[DFT (PBEsol)] VCu2, (101) film, about 10 Å thick ({331} on the underlying cubic axes), with Ni for the outermost Cu: DOS near E_F (about ±0.2 eV) = 1.135 states/eV per atom